First-principles data

Formula & Symmetry & Functional & Free-carrier plasma frequency [eV] & √⟨v_F²⟩ [×10⁵ m/s] & ρ$_0$ × λ [×10⁻¹⁶ Ω m²] & Plasma frequency along the direction where it is lowest [eV] & Highest plasma frequency ω$_p$ in any direction [eV] & ρλ product along the best axis [×10⁻¹⁶ Ω m²] \\
\hline
Y$_6$Ru$_5$In & Cmmm & DFT-r2SCAN & 3.85 & 5.59 & 19.6 & 3.47 & 4.17 & 17.0 \\